Calculated properties

amorphous SiO2 with 4.1 OH per nm², Br atom (bonded to Hf; accepting an H bond from O; one of 4 alike) of intact adsorbed HfBr4, coverage 0.69 per nm² by HSE06 ΔSCF on r2SCAN+rVV10 geometries (remark: its lab check passed, but had no case like this; one small patch, and a learned potential made the glass; the surface is metastable, as it has a lower form) → core-level Br 3d5/2 binding energy (from the vacuum level of the adsorbate-free surface, calibrated to one measured line) 74.46 eV
gaseous dibromosilane (SiH2Br2), Br atom (bonded to Si; one of 2 alike), isolated molecule by HSE06 ΔSCF on r2SCAN+rVV10 geometries → core-level Br 3d5/2 binding energy (from the vacuum level, calibrated to one measured line) 76.45 eV, core-level Br 3d5/2 binding-energy shift (relative to Br bonded to H in gaseous HBr) -0.91 eV
gaseous silicon tetrabromide (SiBr4), Br atom (bonded to Si; one of 4 alike), isolated molecule by HSE06 ΔSCF on r2SCAN+rVV10 geometries → core-level Br 3d5/2 binding energy (from the vacuum level, calibrated to one measured line) 76.55 eV, core-level Br 3d5/2 binding-energy shift (relative to Br bonded to H in gaseous HBr) -0.81 eV
pristine W(110), Br atom (in Br4Hf; bonded to Hf, and to W of the surface; one of 2 alike) of reacted HfBr4 (split into Br2Hf (on W) and 2 × Br (on W)), coverage 0.88 per nm² by r2SCAN ΔSCF on r2SCAN+rVV10 geometries (remark: its lab check passed, but had no case like this; other products may be lower) → core-level Br 3d5/2 binding energy (from the Fermi level, calibrated to one measured line) 69.45 eV